Calculations on ZrNiZn2 (space group Pmmn) with DFT-r2SCAN yield a shear modulus μ of 48.2 GPa, a modulus of elasticity in tension of 129 GPa, a Poisson's ratio σ of 0.34, a crystallographic density D_x of 7.67 g/cm3, a bulk modulus (K) of 130 GPa and an A^U of 0.77.
Calculations on C18H10N2O (space group P-1) with r2SCAN+rVV10 yield a volume of 10.0 Å³/atom.
With DFT-r2SCAN, we obtain for Y4ScZn5 (space group P4/mmm) a formation energy per atom of -0.38 eV per atom.
With DFT-r2SCAN, we obtain for CsBr2F11 (space group I4/mcm) an in-plane (ab) hole effective mass of 16 m_e and an effective mass of holes in the c direction of 10 m_e.
Calculations on SrLa3Co2Ti2O12 (space group C222) with r2SCAN+U yield a volume scaling exponent of the magnetic moment of 0.01 and a bulk modulus (K) of 181 GPa.
Calculations on ordered AgBSe1.5S0.5 (space group C2) with DFT-r2SCAN yield a m_h* along b of 0.76 m_e, a hole effective mass perpendicular to the ab plane of 0.86 m_e and a hole effective mass along a of 1.2 m_e.
Calculations on Cs2PbCe2Se6 (space group C2/m) with r2SCAN with spin–orbit coupling yield a magnitude of the valence-band spin splitting of 0.00 meV, a spin-splitting coefficient α_VB of 0.00 eV Å, a conduction-electron spin splitting of 0.00 meV and a coefficient α of the linear-in-k spin splitting in the conduction band of 0.00 eV Å.
With r2SCAN+rVV10, we obtain for Rb2La2USe6 (space group C2/m) a Rb 4p PDOS per atom integrated over occupied states of 6.0, a rubidium 4p band centre (filled states only, valence band top at zero) of -11.00 eV, a La 5d PDOS per atom integrated over occupied states of 1.7, a La 4f PDOS per atom integrated over occupied states of 0.2, a lanthanum 4f band centre (filled states only, valence band top at zero) of -1.53 eV and a U 6d PDOS per atom integrated over occupied states of 2.3.